Relaxed structures from a DFT study of interstitial O near the interface of amorphous HfO2 on amorphous InGa3Zn2O8

They can include metastable forms and reference structures, such as a clean host or a free molecule. Learned potentials proposed many of the starting structures, and made any amorphous part.

A periodic cell (Ga30Hf40In10O161Zn20, charge +2), relaxed in r2SCAN:
261
Lattice="11 0 0 0 11 0 0 0 25.96" pbc="T T T"
O 6.28 8.355 0.045
Ga 0.888 4.819 0.205
O 0.581 1.303 0.361
O 4.336 0.01 0.645
Ga 1.817 9.35 0.552
O 0.483 8.084 0.834
O 4.721 4.772 0.851
O 3.463 8.479 0.911
Zn 4.818 1.921 0.984
O 10.295 5.823 0.97
O 4.505 6.158 1.027
In 9.708 2.401 1.067
O 7.684 9.916 1.351
Zn 7.263 0.783 1.721
O 1.88 5.512 1.685
O 7.147 5.782 1.788
Zn 7.064 7.889 1.781
In 9.818 9.788 1.798
O 1.054 10.382 1.933
Ga 1.418 1.301 2.091
Ga 4.495 9.765 2.061
O 3.18 2.032 2.156
O 6.344 2.491 2.18
Ga 0.544 6.758 2.243
O 0.594 3.025 2.34
O 8.989 7.761 2.317
O 9.314 0.837 2.488
Ga 8.915 5.619 2.529
O 8.962 3.726 2.568
Zn 5.869 4.38 2.596
Zn 2.652 3.852 2.681
In 3.438 6.831 2.781
O 5.783 0.019 2.995
O 5.246 8.113 2.958
O 1.668 7.898 3.169
O 4.2 4.865 3.519
O 3.347 10.169 3.456
O 10.617 5.813 3.566
Zn 4.058 1.004 3.674
Zn 7.788 2.731 3.725
Ga 1.507 9.704 3.743
Ga 0.12 4.035 3.844
O 10.347 9.627 3.953
O 1.193 0.771 4.063
O 8.201 6.075 4.299
In 10.119 0.76 4.515
In 9.168 7.923 4.488
Ga 6.789 10.693 4.469
O 1.838 4.104 4.588
O 7.254 8.956 4.733
Ga 5.648 8.004 4.762
O 6.536 3.656 4.875
O 8.042 1.028 4.951
O 10.163 2.959 5.012
O 3.231 6.759 4.994
O 3.74 1.943 5.264
Ga 3.342 4.939 5.259
Ga 7.195 5.219 5.521
O 1.645 9.359 5.611
O 5.858 6.461 5.677
O 5.918 0.219 5.999
In 1.941 1.252 6.008
Zn 5.122 2.914 6.109
Ga 2.737 8.027 6.16
O 4.583 8.687 6.303
O 9.78 7.881 6.469
O 10.822 0.319 6.554
Zn 0.043 9.309 6.709
Ga 7.486 1.089 6.809
Ga 10.447 3.38 6.784
O 4.103 4.479 6.882
Ga 4.749 10.372 7.107
O 7.911 5.175 7.236
O 1.071 2.654 7.295
O 10.516 5.12 7.315
O 3.052 0.022 7.407
Zn 5.623 7.173 7.412
O 6.328 2.345 7.539
O 9.094 2.292 7.572
Ga 9.115 6.596 7.61
O 2.008 7.472 7.758
O 8.332 10.727 7.788
Ga 9.953 0.599 8.221
O 7.39 7.623 8.208
Zn 0.912 5.892 8.284
O 5.775 10.415 8.629
In 7.711 3.609 8.667
O 0.387 9.84 8.673
Ga 4.197 4.637 8.809
Ga 7.455 9.392 8.844
O 4.542 6.637 8.898
Ga 2.206 10.329 8.902
Zn 1.756 2.629 9.017
Zn 5.449 1.563 9.163
O 3.78 2.824 9.166
O 10.192 6.893 9.21
Ga 2.848 7.379 9.471
O 6.015 4.603 9.604
O 2.368 5.445 9.59
O 3.468 9.169 9.589
O 1.951 0.763 9.978
O 9.909 1.005 10.045
Ga 10.722 8.682 10.014
O 7.167 2.022 10.052
O 8.948 9.315 10.114
In 6.325 6.63 10.191
O 8.856 4.154 10.434
O 6.435 8.816 10.472
O 1.336 7.828 10.607
Ga 4.895 9.897 10.627
Ga 9.556 5.863 10.679
O 4.855 0.724 10.784
O 1.148 3.126 10.758
Ga 8.301 0.913 11.004
Zn 0.488 0.43 11.146
In 3.295 1.998 11.227
O 8.147 6.852 11.196
Ga 1.841 4.796 11.413
Zn 7.189 3.464 11.521
O 3.554 4.041 11.665
O 10.974 5.308 11.681
Ga 7.97 8.796 11.676
O 5.057 6.724 11.866
O 0.068 9.593 11.857
In 10.256 3.134 12.008
O 7.709 10.655 12.206
O 4.585 9.447 12.39
O 8.31 2.099 12.478
Ga 4.721 5.089 12.528
Ga 1.121 8.035 12.498
O 10.948 1.283 12.808
O 2.103 6.317 12.823
O 2.789 0.916 12.926
O 6.237 4.161 12.95
Zn 5.688 8.074 13.178
O 1.281 3.705 13.319
O 10.575 7.394 13.403
O 7.591 8.226 13.377
Zn 10.349 10.406 13.463
Zn 3.446 10.215 13.634
O 9.701 4.182 13.802
Hf 0.245 5.503 13.87
O 2.114 8.625 14.039
Hf 7.393 0.798 14.082
Hf 1.524 1.92 14.103
O 4.3 5.247 14.373
Zn 8.928 7.434 14.557
O 5.705 2.026 14.676
Hf 3.165 6.915 14.711
O 8.906 10.664 14.732
O 4.91 7.955 14.942
Hf 5.756 4.02 15.02
O 0.531 10.817 15.043
O 8.434 2.125 15.326
O 6.107 10.61 15.255
O 1.652 5.658 15.368
O 2.989 2.421 15.487
O 3.297 10.561 15.528
O 7.342 5.062 15.577
O 10.065 5.943 15.608
O 0.339 2.227 15.738
Hf 9.14 4.066 15.806
Hf 9.917 0.845 16.104
Hf 4.578 0.998 16.092
Hf 1.545 9.461 16.148
O 7.936 7.877 16.156
Hf 6.153 8.865 16.423
O 2.68 7.673 16.591
O 10.976 8.108 16.694
O 5.403 3.937 17
Hf 1.808 2.996 17.141
O 10.95 4.129 17.066
Hf 0.679 6.209 17.086
O 5.451 7.176 17.519
O 10.116 10.38 17.497
O 5.923 1.186 17.595
O 8.428 4.272 17.712
Hf 9.128 8.491 17.744
Hf 6.846 5.633 17.78
O 9.492 1.832 17.877
O 3.478 1.873 17.874
O 4.938 9.695 17.941
O 7.485 9.703 17.889
O 2.143 10.083 17.884
O 2.178 4.828 18.017
Hf 3.663 8.082 18.424
O 1.018 1.775 18.537
O 8.22 6.849 18.681
Hf 5.266 2.843 18.765
Hf 10.036 3.648 18.896
O 10.738 5.764 18.911
O 1.639 7.5 18.984
Hf 10.042 0.415 19.25
Hf 6.388 10.929 19.21
Hf 2.637 0.501 19.299
O 6.062 4.777 19.4
O 10.118 8.426 19.551
O 3.839 6.484 19.688
O 6.902 2.084 19.765
Hf 1.77 5.605 19.925
O 4.604 0.921 19.978
O 3.219 9.413 20.091
O 8.34 10.784 20.127
O 0.744 10.773 20.165
O 0.706 3.895 20.321
O 8.832 4.529 20.262
O 4.149 3.446 20.366
O 9.819 2.084 20.461
Hf 9.45 6.495 20.451
Hf 0.957 8.758 20.518
O 6.119 9.722 20.937
O 2.324 1.605 21.107
Hf 4.755 5.309 21.143
Hf 7.618 3.221 21.267
O 0.403 6.773 21.282
O 8.017 7.65 21.332
Hf 0.521 2.291 21.534
O 2.663 5.577 21.75
Hf 4.341 9.033 21.845
Hf 8.078 9.598 21.806
Hf 4.195 1.974 21.917
O 10.241 9.442 21.939
O 6.637 4.872 21.983
O 5.272 7.147 22.083
O 2.268 8.411 22.162
O 6.226 2.089 22.45
O 9.134 5.706 22.482
O 4.18 10.951 22.492
O 4.256 3.919 22.805
O 8.689 2.802 22.936
Hf 7.232 6.623 22.97
O 0.435 3.466 23.134
Hf 1.619 6.731 23.085
O 0.398 0.909 23.216
O 7.231 8.638 23.532
O 8.636 10.75 23.486
Hf 10.638 10.127 23.738
Hf 9.611 4.367 23.914
O 3.135 1.736 23.979
O 0.312 8.178 23.978
O 4.258 8.957 23.993
Hf 7.114 2.085 24.341
O 0.306 5.769 24.53
O 3.102 6.294 24.457
Hf 3.914 10.907 24.541
O 6.069 0.227 24.611
Hf 1.231 2.16 24.648
O 5.733 5.89 24.573
Hf 4.136 4.343 24.689
O 8.462 6.413 24.781
O 1.929 10.301 24.957
O 8.015 3.796 25.119
Hf 7.485 9.914 25.153
O 5.412 2.828 25.267
Hf 4.592 7.499 25.275
O 2.308 3.791 25.442
Hf 10.165 7.314 25.395
O 10.661 3.488 25.538
O 9.569 9.375 25.503
O 8.18 1.154 25.9
Zn 7.121 5.305 25.893

A periodic cell (Ga30Hf40In10O161Zn20), relaxed in r2SCAN:
261
Lattice="11 0 0 0 11 0 0 0 25.96" pbc="T T T"
O 8.116 1.328 0.008
O 6.068 8.493 0.028
Ga 0.699 4.775 0.065
O 0.618 1.284 0.364
Ga 1.781 9.398 0.538
O 4.289 10.963 0.661
O 10.105 5.805 0.81
O 0.394 8.19 0.757
O 4.432 5.786 0.855
Zn 4.794 1.855 0.994
O 3.356 8.437 0.952
In 9.715 2.394 1.121
O 1.609 5.809 1.335
O 7.808 9.718 1.294
Zn 7.363 0.617 1.686
O 7.234 5.983 1.684
Zn 7.025 7.942 1.722
In 9.892 9.781 1.823
Ga 4.498 9.689 2.026
O 1.096 10.395 1.976
Ga 1.428 1.328 2.111
Zn 5.683 4.733 2.051
O 3.197 1.903 2.236
O 5.907 2.795 2.263
Ga 0.256 6.961 2.265
O 0.452 2.909 2.371
O 8.668 3.67 2.416
O 9.397 7.743 2.448
O 9.303 0.771 2.452
O 2.122 5.041 2.501
Ga 8.911 5.505 2.551
In 3.403 6.765 2.622
O 5.896 0.015 2.919
O 5.234 8.045 2.869
O 1.599 7.874 3.164
Zn 3.362 3.426 3.365
O 10.628 5.65 3.454
O 3.432 10.04 3.513
Zn 7.358 2.887 3.552
Zn 4.151 0.817 3.729
O 4.518 4.973 3.679
Ga 0.543 4.104 3.797
Ga 1.522 9.687 3.775
O 1.268 0.767 4.095
O 10.348 9.724 4.059
O 8.2 6.081 4.279
In 10.152 0.9 4.469
In 9.108 7.988 4.528
Ga 6.844 10.663 4.462
Ga 5.475 7.919 4.724
O 7.141 8.889 4.682
O 2.104 4.15 4.842
O 8.081 0.996 4.924
O 3.439 6.987 4.917
O 10.464 3.024 4.966
O 3.795 2.049 5.118
O 6.753 3.529 5.214
Ga 3.603 5.195 5.346
Ga 7.243 5.228 5.553
O 1.654 9.382 5.638
O 5.889 6.46 5.739
O 5.894 0.286 5.918
In 1.965 1.414 5.989
Zn 5.128 2.936 6.177
Ga 2.785 8.114 6.193
O 4.621 8.735 6.367
O 9.78 7.95 6.477
O 10.856 0.424 6.565
Ga 7.499 1.189 6.727
Ga 10.507 3.474 6.731
Zn 0.001 9.433 6.653
O 4.194 4.542 6.957
Ga 4.793 10.441 7.1
O 1.098 2.729 7.347
O 10.561 5.202 7.3
O 7.945 5.264 7.293
O 3.094 0.134 7.361
Zn 5.702 7.272 7.445
O 9.119 2.404 7.509
O 6.329 2.333 7.592
Ga 9.16 6.662 7.635
O 2.101 7.418 7.737
O 8.342 10.831 7.764
Ga 9.946 0.737 8.181
O 7.448 7.709 8.227
Zn 0.972 5.891 8.298
O 0.454 9.84 8.642
O 5.819 10.456 8.605
In 7.724 3.647 8.657
Ga 7.489 9.482 8.843
Ga 2.239 10.399 8.847
Ga 4.251 4.68 8.873
O 4.598 6.684 8.924
Zn 1.802 2.688 9.052
Zn 5.506 1.542 9.197
O 3.809 2.875 9.198
O 10.246 6.942 9.222
Ga 2.896 7.425 9.473
O 3.502 9.227 9.521
O 2.415 5.482 9.629
O 6.06 4.637 9.664
O 1.993 0.8 9.973
O 9.95 1.06 10.021
Ga 10.765 8.733 9.997
O 7.228 2.072 10.058
O 8.98 9.381 10.113
In 6.368 6.681 10.208
O 8.894 4.196 10.431
O 6.452 8.87 10.477
O 1.388 7.871 10.609
Ga 9.591 5.903 10.674
Ga 4.884 9.912 10.668
O 4.905 0.73 10.824
O 1.149 3.166 10.78
Ga 8.344 0.957 10.997
Zn 0.523 0.468 11.13
In 3.357 2.007 11.226
O 8.194 6.902 11.186
Ga 1.867 4.82 11.438
Zn 7.219 3.501 11.515
O 3.567 4.039 11.711
O 10.995 5.35 11.697
Ga 7.985 8.84 11.674
O 0.099 9.623 11.844
O 5.1 6.707 11.871
In 10.271 3.165 12.003
O 7.728 10.705 12.194
O 4.491 9.37 12.365
O 8.347 2.129 12.486
Ga 4.767 5.085 12.528
Ga 1.145 8.057 12.493
O 10.974 1.303 12.803
O 2.117 6.336 12.831
O 2.805 0.944 12.924
O 6.265 4.142 12.98
Zn 5.696 8.094 13.181
O 1.286 3.74 13.338
O 10.593 7.428 13.41
O 7.597 8.278 13.365
Zn 10.356 10.427 13.442
Zn 3.449 10.222 13.627
O 9.705 4.202 13.81
Hf 0.238 5.532 13.875
Hf 7.404 0.82 14.06
Hf 1.549 1.952 14.088
O 2.104 8.624 14.061
O 4.3 5.243 14.372
Zn 8.919 7.479 14.515
O 5.707 2.023 14.677
Hf 3.171 6.916 14.704
O 8.905 10.681 14.711
O 4.907 7.947 14.949
Hf 5.733 4.01 15.035
O 0.512 10.788 15.037
O 6.109 10.613 15.241
O 8.447 2.139 15.321
O 1.647 5.668 15.368
O 3.015 2.441 15.488
O 3.282 10.573 15.522
O 7.314 5.06 15.601
O 10.056 5.952 15.617
O 0.381 2.19 15.742
Hf 9.12 4.087 15.806
Hf 9.922 0.842 16.087
Hf 4.584 0.983 16.086
O 7.928 7.867 16.133
Hf 1.543 9.448 16.129
Hf 6.144 8.856 16.398
O 2.688 7.665 16.592
O 10.976 8.101 16.69
O 5.384 3.938 17.021
Hf 1.803 2.974 17.142
O 10.931 4.106 17.056
Hf 0.663 6.198 17.079
O 5.455 7.176 17.538
O 10.088 10.365 17.472
O 5.93 1.202 17.582
O 8.413 4.259 17.728
Hf 9.108 8.473 17.715
Hf 6.815 5.611 17.795
O 9.493 1.819 17.862
O 3.474 1.855 17.872
O 4.913 9.707 17.894
O 7.469 9.681 17.868
O 2.123 10.06 17.882
O 2.16 4.809 18.005
Hf 3.659 8.069 18.421
O 1.027 1.748 18.541
O 8.203 6.83 18.678
Hf 5.243 2.82 18.783
Hf 10.019 3.631 18.898
O 10.713 5.746 18.905
O 1.62 7.489 18.968
Hf 10.03 0.393 19.227
Hf 6.364 10.911 19.173
Hf 2.656 0.465 19.289
O 6.056 4.74 19.423
O 10.095 8.41 19.52
O 3.805 6.435 19.656
O 6.882 2.082 19.778
Hf 1.74 5.596 19.906
O 4.606 0.907 19.963
O 3.23 9.403 20.076
O 8.31 10.788 20.082
O 0.736 10.768 20.165
O 0.713 3.863 20.297
O 8.847 4.51 20.314
O 9.838 2.053 20.423
O 4.158 3.409 20.426
Hf 9.412 6.494 20.449
Hf 0.926 8.749 20.485
O 6.078 9.693 20.849
O 2.355 1.542 21.111
Hf 4.692 5.297 21.158
Hf 7.533 3.248 21.262
O 0.356 6.758 21.26
O 7.992 7.652 21.325
Hf 0.548 2.224 21.476
O 2.619 5.56 21.727
Hf 8.018 9.61 21.751
Hf 4.332 9.011 21.861
O 10.196 9.423 21.877
Hf 4.179 1.972 21.991
O 6.575 4.887 21.991
O 5.221 7.137 22.019
O 2.245 8.402 22.104
O 6.179 2.123 22.506
O 4.248 10.927 22.516
O 9.048 5.736 22.571
O 8.662 2.712 22.866
O 4.181 3.94 22.902
Hf 7.135 6.676 22.966
O 0.486 3.405 23.071
Hf 1.59 6.736 23.05
O 0.386 0.888 23.184
O 6.966 8.752 23.38
O 8.588 10.722 23.423
Hf 9.658 4.242 23.741
Hf 10.595 10.116 23.672
O 0.317 8.188 23.922
O 3.171 1.676 23.998
O 4.153 8.868 24.013
Hf 7.056 2.178 24.403
O 0.202 5.747 24.417
O 3.024 6.293 24.415
O 5.712 5.938 24.537
Hf 1.261 2.077 24.643
Hf 3.939 10.819 24.551
O 6.083 0.269 24.697
Hf 4.071 4.425 24.774
O 8.251 6.949 24.789
O 7.975 3.995 24.906
O 1.922 10.338 24.946
Hf 7.453 9.819 25.068
Hf 10.122 7.346 25.319
O 5.394 2.972 25.383
O 10.579 3.384 25.446
O 2.236 3.781 25.438
Hf 4.503 7.408 25.401
O 9.561 9.44 25.39
Zn 7.268 5.519 25.787

A periodic cell (Ga30Hf40In10O161Zn20, charge -1, net moment 1 μB), relaxed in r2SCAN:
261
Lattice="11 0 0 0 11 0 0 0 25.96" pbc="T T T"
O 6.228 8.526 0.035
Ga 0.854 4.884 0.115
O 0.707 1.372 0.405
Ga 1.77 9.416 0.53
O 4.463 3.451 0.692
O 4.467 5.999 0.712
O 4.259 10.949 0.697
O 10.27 5.86 0.894
O 0.391 8.172 0.874
O 3.365 8.497 0.914
In 9.798 2.454 1.062
Zn 4.777 1.685 1.342
O 7.737 10 1.337
O 1.799 5.485 1.637
O 7.133 5.732 1.619
Zn 7.414 0.862 1.694
Zn 7.005 7.879 1.722
In 9.802 9.757 1.813
Zn 5.642 4.458 1.97
O 1.049 10.366 1.98
Ga 4.446 9.709 2.119
Ga 1.371 1.254 2.203
O 6.419 2.447 2.184
Ga 0.481 6.746 2.231
O 8.903 7.716 2.313
O 0.613 3.019 2.404
In 3.435 6.743 2.433
O 9.453 0.844 2.452
O 3.105 1.877 2.451
Ga 8.841 5.602 2.484
O 8.98 3.722 2.567
Zn 2.632 3.773 2.687
O 5.217 8.02 2.852
O 5.669 10.967 3.03
O 1.674 7.79 3.155
O 4.217 4.859 3.361
O 10.542 5.811 3.537
O 3.313 10.002 3.574
Zn 7.628 2.861 3.653
Ga 1.458 9.58 3.755
Zn 3.97 0.818 3.91
Ga 0.11 4.068 3.862
O 10.274 9.558 3.965
O 1.137 0.678 4.147
O 8.115 5.989 4.261
In 10.063 0.738 4.506
In 9.012 7.884 4.471
Ga 6.719 10.588 4.453
O 1.85 4.27 4.568
Ga 5.405 7.826 4.706
O 7.065 8.828 4.725
O 8.009 0.894 4.937
O 3.462 6.876 4.878
O 10.206 2.942 5.026
O 6.62 3.486 5.132
Ga 3.432 5.021 5.141
O 3.648 1.896 5.402
Ga 7.179 5.146 5.548
O 1.553 9.235 5.621
O 5.868 6.393 5.733
O 5.851 0.185 5.982
In 1.841 1.189 6.078
Ga 2.736 7.982 6.139
Zn 5.044 2.886 6.184
O 4.548 8.647 6.367
O 9.68 7.859 6.451
O 10.766 0.273 6.582
Zn 10.962 9.263 6.711
Ga 7.418 1.067 6.752
Ga 10.405 3.379 6.79
O 4.048 4.51 6.838
Ga 4.715 10.34 7.12
O 0.991 2.612 7.346
O 10.509 5.119 7.303
O 7.913 5.156 7.273
Zn 5.633 7.204 7.419
O 2.994 10.936 7.411
O 6.284 2.277 7.584
O 9.052 2.287 7.558
Ga 9.091 6.578 7.625
O 2.028 7.38 7.731
O 8.27 10.731 7.806
Ga 9.881 0.618 8.211
Zn 0.912 5.842 8.282
O 7.377 7.608 8.256
O 5.738 10.356 8.637
In 7.667 3.569 8.667
O 0.378 9.763 8.675
Ga 4.189 4.634 8.773
O 4.533 6.616 8.899
Ga 7.423 9.386 8.871
Ga 2.174 10.278 8.923
Zn 1.752 2.635 9.027
Zn 5.443 1.495 9.182
O 3.749 2.838 9.151
O 10.182 6.872 9.211
Ga 2.836 7.344 9.468
O 5.998 4.585 9.596
O 2.352 5.424 9.611
O 3.439 9.13 9.615
O 1.934 0.742 9.967
O 9.89 0.983 10.04
Ga 10.702 8.653 10.027
O 7.16 2.014 10.085
O 8.934 9.298 10.142
In 6.316 6.611 10.195
O 8.856 4.133 10.433
O 6.419 8.805 10.504
O 1.315 7.797 10.615
Ga 9.546 5.844 10.68
Ga 4.857 9.863 10.677
O 4.824 0.687 10.797
O 1.127 3.109 10.771
Ga 8.292 0.906 11.02
Zn 0.474 0.43 11.137
In 3.289 1.974 11.21
O 8.138 6.825 11.199
Ga 1.837 4.77 11.43
Zn 7.188 3.452 11.524
O 3.543 4.001 11.701
O 10.969 5.302 11.688
Ga 7.95 8.775 11.704
O 5.059 6.676 11.869
O 0.084 9.591 11.867
In 10.242 3.138 12.021
O 7.692 10.654 12.221
O 4.522 9.363 12.401
O 8.316 2.093 12.499
Ga 4.72 5.055 12.54
Ga 1.132 8.026 12.502
O 10.937 1.28 12.8
O 2.115 6.308 12.829
O 2.766 0.909 12.916
O 6.254 4.151 12.963
Zn 5.689 8.043 13.195
O 1.278 3.707 13.318
O 10.583 7.387 13.402
O 7.595 8.213 13.398
Zn 10.367 10.402 13.47
Zn 3.447 10.21 13.632
O 9.702 4.197 13.815
Hf 0.257 5.508 13.876
Hf 7.399 0.799 14.085
Hf 1.514 1.911 14.096
O 2.097 8.613 14.062
O 4.327 5.242 14.394
Zn 8.913 7.394 14.549
O 5.706 2.039 14.69
Hf 3.184 6.923 14.718
O 8.928 10.679 14.728
Hf 5.807 4.035 15.036
O 4.924 7.938 14.976
O 0.574 10.874 15.041
O 6.117 10.614 15.243
O 8.424 2.133 15.334
O 1.677 5.657 15.371
O 2.972 2.397 15.482
O 3.314 10.552 15.526
O 7.401 5.056 15.587
O 10.099 5.938 15.621
O 0.288 2.311 15.696
Hf 9.204 4.043 15.836
Hf 9.933 0.873 16.09
Hf 4.592 0.992 16.093
O 7.959 7.868 16.169
Hf 1.564 9.489 16.163
Hf 6.177 8.868 16.421
O 2.702 7.688 16.603
O 0 8.124 16.683
O 5.434 4.003 17.02
Hf 1.83 3.031 17.129
O 10.996 4.158 17.098
Hf 0.711 6.235 17.087
O 10.17 10.402 17.461
O 5.956 1.231 17.556
O 5.502 7.197 17.559
O 8.485 4.305 17.732
Hf 9.151 8.521 17.732
Hf 6.895 5.642 17.804
O 3.516 1.927 17.864
O 9.533 1.864 17.852
O 4.956 9.725 17.898
O 7.519 9.741 17.856
O 2.154 10.128 17.889
O 2.221 4.859 18.005
Hf 3.712 8.091 18.439
O 1.07 1.788 18.499
O 8.264 6.886 18.694
Hf 5.294 2.868 18.771
Hf 10.093 3.683 18.928
O 10.779 5.818 18.917
O 1.684 7.556 18.983
Hf 10.101 0.436 19.223
Hf 6.435 10.991 19.187
Hf 2.719 0.539 19.301
O 6.207 4.739 19.441
O 10.159 8.51 19.529
O 6.959 2.124 19.705
O 3.86 6.458 19.667
O 4.667 0.966 19.925
Hf 1.796 5.659 19.918
O 3.278 9.464 20.073
O 8.383 10.846 20.082
O 0.803 10.85 20.192
O 0.784 3.914 20.291
O 8.933 4.586 20.312
O 9.936 2.097 20.394
O 4.262 3.496 20.434
Hf 9.474 6.582 20.469
Hf 0.997 8.824 20.501
O 6.147 9.82 20.905
O 2.433 1.648 21.094
Hf 7.522 3.383 21.181
Hf 4.713 5.382 21.257
O 0.419 6.856 21.26
O 8.056 7.774 21.314
Hf 0.611 2.272 21.492
O 2.649 5.653 21.746
Hf 8.089 9.72 21.802
Hf 4.378 9.141 21.872
O 10.253 9.53 21.939
Hf 4.245 2.108 22.041
O 6.628 5.003 22.006
O 5.276 7.269 22.015
O 2.285 8.515 22.133
O 6.276 2.161 22.392
O 4.261 0.055 22.526
O 9.138 5.853 22.522
O 8.739 2.881 22.75
O 4.218 4.031 22.903
Hf 7.231 6.78 22.974
O 0.54 3.488 23.053
Hf 1.646 6.84 23.085
O 0.449 0.976 23.208
O 7.156 8.825 23.469
O 8.64 10.896 23.464
Hf 9.768 4.37 23.728
Hf 10.659 10.211 23.737
O 3.229 1.787 24.044
O 0.355 8.276 23.987
O 4.243 9.027 23.995
Hf 7.314 2.173 24.255
O 0.273 5.847 24.448
O 3.103 6.44 24.375
O 5.797 6.065 24.465
Hf 3.971 10.943 24.583
O 6.093 0.398 24.711
Hf 1.318 2.197 24.669
O 8.369 6.792 24.797
Hf 4.179 4.526 24.878
O 1.912 10.383 24.947
O 5.777 3.251 24.959
O 8.237 3.943 24.96
Hf 7.496 10.015 25.167
O 2.254 3.933 25.292
Hf 4.613 7.537 25.337
Hf 10.156 7.392 25.36
O 9.579 9.47 25.447
O 10.713 3.493 25.462
Zn 7.233 5.388 25.699
O 8.324 1.295 25.835
